First-principles data

Task: estimate the DFT-r2SCAN result for ZrCoIrSn [F-43m].
Answer: mean Bader basin volume (Zr) 12.8 Å³, mean Bader basin volume (Co) 13.6 Å³, mean Bader basin volume (Ir) 22.7 Å³ and mean Bader basin volume (Sn) 17.5 Å³

Task: estimate the DFT-r2SCAN result for DyNiGa₂ [Cmcm].
Answer: mean Bader basin volume (Dy) 16.6 Å³, mean Bader basin volume (Ni) 15.7 Å³ and mean Bader basin volume (Ga) 17.8 Å³

Task: estimate the r²SCAN+rVV10 result for HfP₂Se₆ [Fdd2].
Answer: mean Bader basin volume (Hf) 13.3 Å³, mean Bader basin volume (P) 14.5 Å³ and mean Bader basin volume (Se) 36.2 Å³

Task: estimate the DFT-r2SCAN result for Cr₄CoIr₃ [I4/mmm].
Answer: mean Bader basin volume (Cr) 9.8 Å³, mean Bader basin volume (Co) 12.1 Å³ and mean Bader basin volume (Ir) 17.9 Å³

Q: What does DFT-r2SCAN give for La₃Pd₃Ge [Imm2]?
A: The mean Bader basin volume (La) is 23.6 Å³, the mean Bader basin volume (Pd) is 26.7 Å³ and the mean Bader basin volume (Ge) is 22.7 Å³.

Q: What does r²SCAN+rVV10 give for K₅GaI₆ [C2/m]?
A: The mean Bader basin volume (K) is 22.7 Å³, the mean Bader basin volume (Ga) is 26.7 Å³ and the mean Bader basin volume (I) is 59.9 Å³.

Q: What does DFT-r2SCAN give for Fr₂PbF₆ [P3̄m1]?
A: The mean Bader basin volume (Fr) is 38.0 Å³, the mean Bader basin volume (Pb) is 13.0 Å³ and the mean Bader basin volume (F) is 16.7 Å³.

Task: estimate the r²SCAN+U+rVV10 result for vivianite (Fe₃(PO₄)₂·8H₂O).
Answer: mean Bader basin volume (Fe) 9.6 Å³, mean Bader basin volume (H) 1.7 Å³, mean Bader basin volume (P) 2.8 Å³ and mean Bader basin volume (O) 14.8 Å³

Q: What does DFT-r2SCAN give for CaMg₃ [Cmcm]?
A: The mean Bader basin volume (Ca) is 17.0 Å³ and the mean Bader basin volume (Mg) is 30.1 Å³.

Task: estimate the r²SCAN+U+rVV10 result for Mn₂PtBr₈ [C2/m].
Answer: mean Bader basin volume (Mn) 14.4 Å³, mean Bader basin volume (Pt) 16.3 Å³ and mean Bader basin volume (Br) 34.6 Å³

Task: estimate the DFT-r2SCAN result for Sr₂Ag₄InAl₃ [P4̄m2].
Answer: mean Bader basin volume (Sr) 19.9 Å³, mean Bader basin volume (Ag) 28.6 Å³, mean Bader basin volume (In) 25.0 Å³ and mean Bader basin volume (Al) 16.3 Å³

Task: estimate the r²SCAN+rVV10 result for K₄Pu₃HfS₈ [R3̄m].
Answer: mean Bader basin volume (K) 20.8 Å³, mean Bader basin volume (Pu) 21.1 Å³, mean Bader basin volume (Hf) 13.0 Å³ and mean Bader basin volume (S) 31.4 Å³

Q: What does DFT-r2SCAN give for K2Ga2Sn [I4/mmm]?
A: The mean Bader basin volume (K) is 26.1 Å³, the mean Bader basin volume (Ga) is 25.8 Å³ and the mean Bader basin volume (Sn) is 54.3 Å³.

Task: estimate the DFT-r2SCAN result for MnPt₅Cu₄ [Pmma].
Answer: mean Bader basin volume (Mn) 9.7 Å³, mean Bader basin volume (Pt) 17.4 Å³ and mean Bader basin volume (Cu) 10.0 Å³

Q: What does DFT-r2SCAN give for Au₂O₂(SO₄) [Pc]?
A: The mean Bader basin volume (Au) is 18.9 Å³, the mean Bader basin volume (S) is 3.5 Å³ and the mean Bader basin volume (O) is 13.3 Å³.

Q: What does DFT-r2SCAN give for La2Rh3Ir3B4 [P2/m]?
A: The mean Bader basin volume (La) is 18.1 Å³, the mean Bader basin volume (Rh) is 15.5 Å³, the mean Bader basin volume (Ir) is 17.3 Å³ and the mean Bader basin volume (B) is 7.7 Å³.